Calculations on the dissociation of adsorbed Ru(CH2CHCHCH2)(CO)3 into adsorbed Ru(CH2CHCHCH)(CO)3 and H on CH2CHCHCH2-precovered Ru(0001) (1.9 CH2CHCHCH2 per nm²) (surface cell area 1.59 nm²) with RPBE//rev-vdW-DF2 yield an ETS relative to the gas-phase reactant of -0.67 eV and a difference in gas-referenced transition-state energy between the covered and clean surfaces (covered − clean) of 0.61 eV.
With RPBE//rev-vdW-DF2, we obtain for the reaction SiH2I2* → SiHI2* + H* on Si-terminated CoSi2(111) precovered with 2.7 Me-amd per nm² (1.49 nm² cell, Me-amd: N,N'-dimethylacetamidinate) (remark: the layer has a lower arrangement that the search missed; the barrier may be too low, as DFT didn't follow the whole path) an ETS relative to the gas-phase reactant of 1.53 eV.
With rev-vdW-DF2, we obtain for the reaction IrCp(CO)2* → Ir(cyclo[CCHCHCHCH])(CO)2* + H* on Ir(111) precovered with 5.6 NH per nm² (surface cell area 1.61 nm²) (remark: this method missed its lab check on clean surfaces' barriers; the layer has a lower arrangement that the search missed; counts from the reactant's rearranged layer; the top may be too high, as its layer is in a higher form than the reactant's; the search may have missed a lower arrangement of the layer) an ETS relative to the gas-phase reactant of -1.07 eV.
Calculations on BH3* dissociation to BH2* + H* on Cl/Rh(211) with 5.6 Cl atoms/nm² (surface cell area 1.07 nm²) with r²SCAN+rVV10//rev-vdW-DF2 (remark: the same calculation in rev-vdW-DF2 missed its lab check on clean surfaces' barriers; any barrier to entering the layer is left out; the slab's lower magnetic state isn't used) yield an ETS relative to the gas-phase reactant of -2.12 eV.
Calculations on the reaction Ni(tmeda)Cl2* → NiCl2* + tmeda* on Al/Ni-terminated NiAl(110) precovered with 11.0 H per nm² (1.64 nm² cell, tmeda: tetramethylethylenediamine) with optB88-vdW//rev-vdW-DF2 (remark: the same calculation in rev-vdW-DF2 missed its lab check on clean surfaces' barriers; any barrier to entering the layer is left out; only an estimate, as no saddle converged) yield an ETS relative to the gas-phase reactant of -1.40 eV.
Calculations on SiFI3* dissociation to SiI3* + F* over the hexagonal MoSi2(10-11) surface with Si termination with RPBE//rev-vdW-DF2 yield an ETS relative to the gas-phase reactant of 1.41 eV.
With rev-vdW-DF2, we obtain for the reaction Mo((CH3)3CN)2(N(CH3)2)2* → Mo((CH3)3CN)(N(CH3)2)2* + (CH3)3CN* on Mo(321) precovered with 1.8 (CH3)3CN per nm² (surface cell area 1.67 nm²) (remark: this method missed its lab check on clean surfaces' barriers) an ETS relative to the gas-phase reactant of -3.02 eV.
Calculations on the HCN* → CH* + N* step on NbSi2(10-12) with Si termination and 2.0 N per nm² preadsorbed (surface cell area 1.53 nm²) with r²SCAN+rVV10//rev-vdW-DF2 (remark: the same calculation in rev-vdW-DF2 missed its lab check on clean surfaces' barriers; the surface itself rearranges; the search may have missed a lower arrangement of the layer; any barrier to entering the layer is left out) yield an ETS relative to the gas-phase reactant of -1.17 eV.
With RPBE//rev-vdW-DF2, we obtain for *CH3CH2CH3 → *CH3CHCH3 + *H on Ni2Al3(10-11) (Al-terminated) an ETS relative to the gas-phase reactant of 1.38 eV.
With optB88-vdW//rev-vdW-DF2, we obtain for the reaction Ti(CH3)Cl3* → Ti(CH2)Cl3* + H* on Al-terminated γ-TiAl(110) precovered with 17.5 Al per nm² (1.37 nm² cell) (remark: the same calculation in rev-vdW-DF2 missed its lab check on clean surfaces' barriers; DFT didn't follow the whole path) an ETS relative to the gas-phase reactant of -0.11 eV and a difference in gas-referenced transition-state energy between the covered and clean surfaces (covered − clean) of 0.86 eV.
Calculations on the reaction SiH3CH3* → CH3* + SiH3* on Ru/Si-terminated CsCl-type RuSi(110) precovered with 7.2 Cl per nm² (0.97 nm² cell) with RPBE//rev-vdW-DF2 (remark: the barrier may be too high, as the path starts above the reactants' lowest state; the surface itself rearranges; the layer rearranges into a higher form than its reference, and a lower one may exist) yield an ETS relative to the gas-phase reactant of 2.01 eV and a difference in gas-referenced transition-state energy between the covered and clean surfaces (covered − clean) of 1.40 eV.
Calculations on SiH4* scission to SiH3* + H* on Si-terminated IrSi (011) (axis convention b < a < c) precovered by 5.7 F nm⁻² (surface cell area 1.57 nm²) with optB88-vdW//rev-vdW-DF2 (remark: the same calculation in rev-vdW-DF2 missed its lab check on clean surfaces' barriers; the layer has a lower arrangement that the search missed; the saddle has no imaginary mode on a rigid slab; the surface itself rearranges; the layer rearranges into a lower form than its reference) yield an ETS relative to the gas-phase reactant of -1.08 eV.
With rev-vdW-DF2, we obtain for the reaction CoCp2* → Co(Cp)* + (Cp)* on Co/Si-terminated CoSi(100) precovered with 20.5 Co per nm² (1.56 nm² cell) (remark: this method missed its lab check on clean surfaces' barriers; the path may rise further; only an estimate, as no saddle converged) an ETS relative to the gas-phase reactant of -0.85 eV.
Calculations on the reaction AlH(CH3)2* → AlH(CH3)* + CH3* on Al/Ir-terminated IrAl(110) precovered with 7.8 Cl per nm² (1.02 nm² cell) with r²SCAN+rVV10//rev-vdW-DF2 (remark: the same calculation in rev-vdW-DF2 missed its lab check on clean surfaces' barriers; the saddle has no imaginary mode on a rigid slab; the surface itself rearranges; the layer rearranges into a higher form than its reference, and a lower one may exist; the barrier may be too low, as DFT didn't follow the whole path; any barrier to entering the layer is left out) yield an ETS relative to the gas-phase reactant of -1.51 eV.
Calculations on the dissociation of adsorbed SiH4 into adsorbed SiH3 and H on the Cl-covered, Si-terminated TaSi2(10-12) surface (9.2 Cl nm⁻²) (surface cell area 1.53 nm²) with rev-vdW-DF2 (remark: this method missed its lab check on clean surfaces' barriers; the layer has a lower arrangement that the search missed; the surface itself rearranges; the layer rearranges into a higher form than its reference, and a lower one may exist; may include a further rebuilding of the surface; the layer is metastable) yield an ETS relative to the gas-phase reactant of 0.75 eV.
Calculations on the reaction SiH3N(CH3)2* → N(CH3)2* + SiH3* on Si-terminated PtSi(011) (axes b < a < c) precovered with 3.8 CH2CHCH2 per nm² (surface cell area 1.58 nm²) with RPBE//rev-vdW-DF2 (remark: any barrier to entering the layer is left out) yield an ETS relative to the gas-phase reactant of 1.57 eV.
Calculations on loss of Cl from SiCl4* giving SiCl3* + Cl* on Si-terminated MnP-type RhSi(011), axes b < a < c, pre-dosed with 12.6 Si per nm² (surface cell area 1.58 nm²) with RPBE//rev-vdW-DF2 (remark: the search may have missed a lower arrangement of the layer; the saddle is mainly another motion than the bond's breaking) yield an ETS relative to the gas-phase reactant of 1.12 eV.
With RPBE//rev-vdW-DF2, we obtain for the reaction Al(iPr-amd)Cl2* → Al(iPr-amd)Cl* + Cl* on Al/Cu-terminated θ-CuAl2(101) (iPr-amd: N,N'-diisopropylacetamidinate) an ETS relative to the gas-phase reactant of 0.87 eV.
Calculations on the reaction Ti(N(CH3)2)3(Cp)* → Ti(N(CH3)2)3* + (Cp)* on Si/Ti-terminated C54-TiSi2(131) (axes a < b < c) with RPBE//rev-vdW-DF2 yield an ETS relative to the gas-phase reactant of 0.42 eV.
Calculations on the reaction CO* → C* + O* on Si-terminated NiSi2(111) precovered with 7.8 CO per nm² (surface cell area 1.15 nm²) with RPBE//rev-vdW-DF2 (remark: the layer has a lower arrangement that the search missed; the surface itself rearranges; the layer is metastable) yield an ETS relative to the gas-phase reactant of 1.79 eV and a difference in gas-referenced transition-state energy between the covered and clean surfaces (covered − clean) of 0.02 eV.
Calculations on hydrogen transfer to the surface (SiH3N(CH3)2* → SiH2N(CH3)2* + H*) on Si-terminated Mo3Si(110) with an initial Si adatom density of 8.9 nm⁻² (surface cell area 1.35 nm²) with RPBE//rev-vdW-DF2 yield an ETS relative to the gas-phase reactant of 0.56 eV.